Computed values

[HSE06@PBE] chernovite (YAsO4): calculated band-gap energy = 6.01 eV
[PBE+D3(BJ)] SnGeO4 (space group P21/c) (remark: doubtful: it includes the strain energy of another functional's geometry): ΔE_f = -1.59 eV atom⁻¹
[PBEsol] ScGa2Al3N6 (space group Cm), neutral antisite Sc on the Ga sublattice (site 1 of 2), supercell size: 36 atoms: average outward displacement of the defect's nearest neighbors = 0.089 Å, maximum change in position of a host atom = 0.132 Å
[r2SCAN] rock-salt PbSe (110) surface (space group Fm-3m), 10.7 Å thin film: conduction band minimum below the vacuum level = 4.26 eV; vs measured: PbSe (Fm-3m): electron affinity = 4.2 eV